r2SCAN+U gives 6H-perovskite Ba3FeIr2O9 an O c-axis RMS displacement at 298 K of 0.089 angstrom and a r.m.s. amplitude of thermal vibration of O transverse to the c-axis at T = 298 K of 0.087 angstrom.

r2SCAN+rVV10 gives orthorhombic K2NaInP2 (Ibam) a maximum phonon wavenumber of 293 1/cm, a highest long-wavelength LO phonon frequency ωLO of 293 1/cm, a ⟨ωph⟩ of 155 1/cm, a Debye temperature θD from the average phonon frequency of 297 K, a largest phonon band gap of 7 1/cm and a vibrational energy at 0 K of 28.8 meV per atom.

r2SCAN+SOC predicts that free carriers (electrons) in orthorhombic BiCuZrS4 (Imma) (remark: The undoped crystal's own electrons and holes change the coefficient by 10 μV/K or more up to 10¹⁸ per cm³ at 600 K and up to 10¹⁹ at 900 K, and the second set's often at heavier doping and lower temperature too. Those values hang on the gap, and on giving electrons and holes the same relaxation time. r2SCAN usually makes a gap too narrow. HSE06 gives these bands a gap of 0.87 eV) has a Seebeck coefficient (1e+18 cm⁻³ doping, 900 K) of -126 μV/K, a Seebeck coefficient (1e+19 cm⁻³ doping, 900 K) of -233 μV/K, a Seebeck coefficient (1e+20 cm⁻³ doping, 900 K) of -204 μV/K and a Seebeck coefficient (1e+21 cm⁻³ doping, 900 K) of -68 μV/K.

r2SCAN gives orthorhombic Ba2YScO5 (Cmc2_1) an electron Fröhlich coupling constant of 2.71, an Eb (electron polaron) of 165 meV, an electron polaron effective mass of 1.3 m₀, a hole Fröhlich parameter αh of 7.03 and a mean energy of the longitudinal polar phonons of 58 meV.

r2SCAN predicts that monoclinic Pb2UTeO8 (P2_1/c) (absolute temperature 600 K) has a frequency at 50% cumulative lattice thermal conductivity of 42 1/cm and a frequency at 90% cumulative lattice thermal conductivity of 361 1/cm.

r2SCAN gives CsAs3O8 (C2/c) a Cs root mean square displacement (1D RMSD) at 298 K of 0.155 angstrom, an As root mean square displacement (1D RMSD) at 298 K of 0.072 angstrom and an O root mean square displacement (1D RMSD) at 298 K of 0.092 angstrom.

r2SCAN predicts that Ti2Se (Pnnm) has a mean onsite force constant of the titanium atoms of 152 N/m and a mean onsite force constant of the selenium atoms of 192 N/m.

r2SCAN predicts that gamma-CaSO4 (P6_422) (absolute temperature 300 K) has an intragranular κ_lat along the a axis (grain size 100 nm) of 1.8 W m⁻¹ K⁻¹, a single-grain lattice thermal conductivity κl (b axis, 100 nm grain) of 1.8 W m⁻¹ K⁻¹ and a grain-interior phonon thermal conductivity parallel to c at 100 nm grain size of 2.7 W m⁻¹ K⁻¹.